First-principles data

PBEsol predicts that a neutral Ge antisite on the Cu site in MnCuYGe2 [I-4m2] (25-atom cell, from the pure elements) has a formation enthalpy of 0.8 eV.

PBEsol gives Al2SrTe4 [P4/nbm] (remark: doubtful) a mean clamped-ion dielectric constant of 7.968 and a direction-averaged n(0) of 2.823.

HSE06 predicts that Ag6Al [C2/m] has a computed bandgap of 0.0 eV.

MS-B86bl predicts that a (010) slab of CrCoP2 [P21/m] (10.7 Å film) (remark: doubtful: it includes the strain energy of another functional's geometry) has a surface energy γ of 1.9 J/m2.

LDA predicts that a (100) slab of Y3PSb2 [I4/mmm] (8.4 Å film) has a WF of 4.0 eV.

HSE06+D3 gives a sheet of PbCa2I6 [P-31m] (2 layers) a computed bandgap of 4.2 eV.

optB88-vdW gives BiYBa [I4/mmm] a computed bandgap of 0.0 eV.

PBEsol gives Ti6CN2O3 [C2/m] a DOS within ~0.4 eV of EF of 0.402 states/eV per atom, a Hill-averaged shear modulus GH of 143.0 GPa, a Young's modulus (Voigt–Reuss–Hill average) of 360.4 GPa, a Poisson's ratio νH in the Hill approximation of 0.260, a vL (polycrystal) of 9.019 km s⁻¹ and a transverse wave speed cT in a polycrystalline solid of 5.136 km s⁻¹.

TM predicts that a (100) slab of ZnRh2Ir [I-4m2] (5.7 Å film) has a DOS within ~0.2 eV of EF of 1.158 states/eV per atom.

PBEsol+D3(BJ) gives a (001) slab of Ga5Au2 [C2/c] (4.9 Å film) (remark: doubtful) a DOS within ~0.2 eV of EF of 0.409 states/eV per atom.

PET-OMat-S (machine-learned potential) predicts that a neutral Rh vacancy defect (5-fold site) in ZnRh3La2P4 [P-4m2] (30-atom cell, from the pure elements) has a formation enthalpy of 2.0 eV.

r²SCAN gives Au substituting for Cu (next to 6 Ag and 6 Cu) in Cu7Ag2 [R-3] (1 in 28) a substitution energy of 0.0 eV.

PET-MAD-S 1.6 (machine-learned potential) gives a neutral Al vacancy (site 2 of 3) in WAl3 [Pmm2] (32-atom cell, W-rich) a formation enthalpy of 1.8 eV.

r²SCAN gives a (10-10) slab of Ru5W [P-62m] (4.1 Å film) a DOS within ~0.2 eV of EF of 1.186 states/eV per atom.

r²SCAN+rVV10 gives Au substituting for Zn (next to 4 Ag and 8 Zn) in Zn5Ag4 [I4/mmm] (1 in 15) (remark: doubtful) a DOS within ~0.4 eV of EF of 0.244 states/eV per atom.

r²SCAN gives a (11-20) slab of TiTa3C4 [R-3m] (6.2 Å film) a surface energy γ of 3.6 J/m2.

r²SCAN predicts that a (100) slab of orthorhombic lanthanum titanium trioxide [Pnma] (11.2 Å film) has a surface energy γ of 1.3 J/m2.

r²SCAN predicts that a (11-20) slab of TlLaSeTe [R3m] (11.2 Å film) has a computed bandgap of 1.4 eV.

PBEsol predicts that a neutral Pt vacancy (next to 4 Cr and 8 Pt) in YCrPt6 [P4/mmm] (32-atom cell) (remark: doubtful) has a total spin moment ms of the cell of 8.382 Bohr magnetons.

r²SCAN predicts that a neutral Sc vacancy defect (next to 12 Al, 1 Hf and 3 Sc) in Al8HfSc3 [P3m1] (36-atom cell) has an average outward breathing displacement of the defect's nearest neighbours of -0.002 Å and a maximum host-atom displacement of 0.129 Å.

r²SCAN gives a (010) slab of PtGeSb [P21/c] (9.7 Å film) a WF of 4.8 eV.

SOGGA gives a neutral Ti vacancy defect (next to 7 Co, 1 Ta and 6 Ti) in Co5TaTi6 [Immm] (24-atom cell, from the pure elements) (remark: doubtful: it includes the strain energy of another functional's geometry) a formation enthalpy of 3.0 eV.

r²SCAN+D3(BJ)-ATM+SOC gives Ru5TaSi4 [P4/mmm] (remark: doubtful: it includes the strain energy of another functional's geometry) a formation energy per atom of -0.7 eV/atom.

HSE06 predicts that a (100) slab of ordered AlP0.8Sb0.2 [I-4] (4.4 Å film) has an average nearest-neighbor distance ⟨dNN⟩ of 2.327 Å, a separation of the film's two opposite outermost atomic planes of 3.147 Å and a shortest nearest-neighbor distance of 2.265 Å.